First-principles data

r2SCAN run on monoclinic Mg2NiSi2 in No. 12 finished: stiffness matrix element C44 = 33.9 GPa, stiffness matrix element C55 = 75.0 GPa, stiffness matrix element C66 = 32.6 GPa, stiffness matrix element C15 = 6.8 GPa, stiffness matrix element C25 = 9.3 GPa, stiffness matrix element C35 = -0.7 GPa
r²SCAN+rVV10 run on monoclinic La6SiP2S3 in No. 12 finished: stiffness matrix element C44 = 75.3 GPa, stiffness matrix element C55 = 37.0 GPa, stiffness matrix element C66 = 33.9 GPa, stiffness matrix element C15 = 20.5 GPa, stiffness matrix element C25 = -9.6 GPa, stiffness matrix element C35 = -6.8 GPa
r2SCAN run on PbBiO2Cl in Cmcm finished: stiffness matrix element C11 = 127 GPa, stiffness matrix element C12 = 26.1 GPa, stiffness matrix element C13 = 29.6 GPa, stiffness matrix element C22 = 61.9 GPa, stiffness matrix element C23 = 27.4 GPa, stiffness matrix element C33 = 147 GPa
r2SCAN run on hexagonal Ce3CuSiS7 in No. 173 finished: stiffness matrix element C11 = 118 GPa, stiffness matrix element C12 = 38.4 GPa, stiffness matrix element C13 = 46.0 GPa, stiffness matrix element C33 = 102 GPa, stiffness matrix element C44 = 36.0 GPa
r2SCAN run on trigonal RuRh2Pd2 in No. 164 finished: stiffness matrix element C11 = 440 GPa, stiffness matrix element C12 = 179 GPa, stiffness matrix element C13 = 133 GPa, stiffness matrix element C33 = 411 GPa, stiffness matrix element C44 = 58.6 GPa, stiffness matrix element C14 = -4.1 GPa
r2SCAN run on orthorhombic Nb5In in No. 65 finished: stiffness matrix element C11 = 221 GPa, stiffness matrix element C12 = 119 GPa, stiffness matrix element C13 = 130 GPa, stiffness matrix element C22 = 247 GPa, stiffness matrix element C23 = 133 GPa, stiffness matrix element C33 = 235 GPa
r2SCAN run on monoclinic CuSc5S4 in No. 12 finished: stiffness matrix element C11 = 159 GPa, stiffness matrix element C12 = 78.3 GPa, stiffness matrix element C13 = 55.3 GPa, stiffness matrix element C22 = 178 GPa, stiffness matrix element C23 = 44.3 GPa, stiffness matrix element C33 = 184 GPa
r2SCAN run on Sr2IrCuGa4 in Amm2 finished: stiffness matrix element C11 = 108 GPa, stiffness matrix element C12 = 59.8 GPa, stiffness matrix element C13 = 33.6 GPa, stiffness matrix element C22 = 130 GPa, stiffness matrix element C23 = 32.4 GPa, stiffness matrix element C33 = 86.7 GPa
r2SCAN run on tetragonal TlNi2Se2 in No. 139 finished: stiffness matrix element C11 = 91.0 GPa, stiffness matrix element C12 = 29.3 GPa, stiffness matrix element C13 = 33.1 GPa, stiffness matrix element C33 = 60.9 GPa, stiffness matrix element C44 = 14.0 GPa, stiffness matrix element C66 = 32.4 GPa
r2SCAN run on monoclinic nickel gallium sulfide (NiGa2S4) in No. 5 finished: stiffness matrix element C11 = 88.6 GPa, stiffness matrix element C12 = 34.1 GPa, stiffness matrix element C13 = 26.6 GPa, stiffness matrix element C22 = 72.0 GPa, stiffness matrix element C23 = 48.2 GPa, stiffness matrix element C33 = 86.7 GPa
r2SCAN run on Y3Tl5 in Cmcm finished: stiffness matrix element C11 = 93.9 GPa, stiffness matrix element C12 = 52.6 GPa, stiffness matrix element C13 = 42.9 GPa, stiffness matrix element C22 = 92.4 GPa, stiffness matrix element C23 = 35.9 GPa, stiffness matrix element C33 = 96.7 GPa
r2SCAN run on monoclinic Ag4In3Sn2 in No. 12 finished: stiffness matrix element C46 = -1.7 GPa
r2SCAN run on tetragonal cuprous oxide (Cu2O) in No. 141 finished: stiffness matrix element C11 = 331 GPa, stiffness matrix element C12 = 101 GPa, stiffness matrix element C13 = 66.8 GPa, stiffness matrix element C33 = 60.2 GPa, stiffness matrix element C44 = 5.6 GPa, stiffness matrix element C66 = 33.6 GPa
r2SCAN run on Sc5CoNi4 in P4/mmm finished: stiffness matrix element C11 = 179 GPa, stiffness matrix element C12 = 71.9 GPa, stiffness matrix element C13 = 83.3 GPa, stiffness matrix element C33 = 174 GPa, stiffness matrix element C44 = 52.5 GPa, stiffness matrix element C66 = 55.2 GPa
r2SCAN run on CsCl-type VRu finished: stiffness matrix element C11 = 376 GPa, stiffness matrix element C12 = 187 GPa, stiffness matrix element C44 = 104 GPa
r2SCAN run on tetragonal TiMo5Si2 in No. 115 finished: stiffness matrix element C11 = 472 GPa, stiffness matrix element C12 = 129 GPa, stiffness matrix element C13 = 136 GPa, stiffness matrix element C33 = 454 GPa, stiffness matrix element C44 = 125 GPa, stiffness matrix element C66 = 118 GPa